## GaN, substitutional beryllium on the gallium site paired with substitutional silicon on the gallium site (BeGa–SiGa), charge 0, Cs symmetry, local vibrational mode: the 4th highest of 9, in a phonon gap
r2SCAN meta-GGA results
remark: its lab check passed, but had no case like this
isotope shift of the harmonic wavenumber (³⁰Si in place of ²⁸Si at the defect's Si): -0.9 cm-1

## alpha-Al2O3, substitutional nitrogen on the oxygen site paired with a vacant aluminum site (NO–VAl), charge -3, C1 symmetry, local vibrational mode: the only one
r2SCAN meta-GGA results
remark: its lab check passed, but had no case like this; may lie within the host's longitudinal optical band
isotope shift of the harmonic wavenumber (¹⁵N in place of ¹⁴N at the defect's N): -21.4 cm-1

## InP, substitutional silicon on the indium site paired with a vacant indium site (SiIn–VIn), charge -1, C1 symmetry, local vibrational mode: the 3rd highest of 7
r2SCAN meta-GGA results
remark: a nearby empty level may soften the modes too much
isotope shift of the harmonic wavenumber (³⁰Si in place of ²⁸Si at the defect's Si): -7.4 cm-1

## 4H-SiC, substitutional magnesium on the silicon site paired with a vacant carbon site (MgSi–VC), 4H polytype, charge 0, Cs symmetry, local vibrational mode: the highest of 3, mostly of atoms other than the defect's Mg, in a phonon gap
r2SCAN meta-GGA results
remark: its lab check passed, but had no case like this
isotope shift of the harmonic wavenumber (²⁶Mg in place of ²⁴Mg at the defect's Mg): -1.0 cm-1
isotope shift of the harmonic wavenumber (¹³C in place of ¹²C at a C 2.10 Å from the defect's Mg): -14.4 cm-1

## ZnO, substitutional magnesium on the zinc site paired with substitutional silicon on the zinc site (MgZn–SiZn), charge +2, Cs symmetry, local vibrational mode: the 7th highest of 9 found about its light atoms, in a phonon gap
r2SCAN meta-GGA results
remark: its lab check passed, but had no case like this; further local modes may be missing
isotope shift of the harmonic wavenumber (²⁶Mg in place of ²⁴Mg at the defect's Mg): -3.3 cm-1